First-principles data

niobium trialuminide in I4/mmm, D022, uniaxial [001] tension under a fixed hydrostatic tension of 2 GPa, all other stress components relaxed, stress and strain taken as increments from the hydrostatic state
functional: r²SCAN
strain enthalpy at 15% tensile strain: 231.9 meV per atom

zincblende SiGe, substitutional palladium impurity at the silicon site, an ordered alloy, charge +1, spin 1/2, about C3v symmetry, nucleus: Ge with 4 Si at 2.40 to 2.41 Å, 7.96 Å from the atom with the most spin, mean of 3 alike
functional: HSE06
remark: sensitive to the k-mesh
atomic spin population (Voronoi partitioning): 0.012 electrons
site-projected net spin of s character (PAW sphere): 0.001 electrons
p-orbital spin population in the atom's PAW sphere: 0.007 electrons
N_d↑ − N_d↓ in the atom's PAW sphere: 0.001 electrons

atomic O adsorbate on the Si-terminated ZrSi2 (021) facet, cell axes with c < a < b, O density 1.6 nm⁻², most stable configuration
functional: rev-vdW-DF2
largest shift in a host atom's position: 0.27 Å
elastic strain energy stored in the host lattice: 0.29 eV

the first intermediate in the aqueous cleavage of the Si-N bond of Si(NHSiH3)(NH2)2-NH2 (a cluster model of silicon nitride) by OH⁻ with N(CH3)4⁺, 3 further explicit waters, etchant at 1 mol/L, its parts already together, associative path; at this point: adduct
functional: ωB97M-V/SMD//B3LYP-D4
Wiberg bond order (WBO) of the silicon–nitrogen bond to the leaving group: 0.77
IAO charge on the central Si atom: 1.69 e
IAO charge q(N) of the leaving atom: -1.03 e
Si-O WBO (newly formed bond): 0.47